Computed values

1. Bi2 Ru2 Si1 Sr1 (No. 1): r2SCAN meta-GGA E_f -0.5 eV/atom
2. Nb3N5 (Cmcm): r²SCANh net magnetization 0.0 μB/atom
3. Cr2 S1 Se2 (No. 15), (001) surface plane: r²SCAN+rVV10 surface energy per unit area 0.3 J/m2
4. Fr1 Hg1 Nd1 Po1 Te2 (No. 63): r²SCAN+rVV10 D_calc 7.17 g/cm^3
5. Tm3ScS6 (Ia-3): r2SCAN meta-GGA electronic dielectric permittivity εel (r2SCAN meta-GGA) 5.83
6. Bi2 O6 U1 (No. 164): r²SCAN+U shear modulus 54 GPa, modulus of elasticity in tension 145 GPa
7. C1 Cr1 Mn1 Ti1 (No. 129), (001) surface plane: r2SCAN meta-GGA work function Φ 3.8 eV
8. Mg1 Pt7 (No. 225): r2SCAN meta-GGA D_calc 18.96 g/cm^3, ΔE vs. competing phases -18 meV/atom, cohesive energy (E_coh) 5.53 eV/atom, D(EF) 1.14 per eV per atom
9. Ca2 Ga1 N3 Sn1 (No. 62): r2SCAN meta-GGA ΔE vs. competing phases 8 meV/atom, cohesive energy (E_coh) 4.29 eV/atom
10. Be2 Na2 O4 Zn1 (No. 8): r2SCAN meta-GGA shear modulus 23 GPa, modulus of elasticity in tension 61 GPa
11. Cu6 Sn1 Zn1 (No. 187): r2SCAN meta-GGA cell volume per atom 13 Å³ per atom
12. Br1 Cl6 Mn1 Rb2 (No. 12): HSE06 hybrid DFT computed band gap Eg 2.6 eV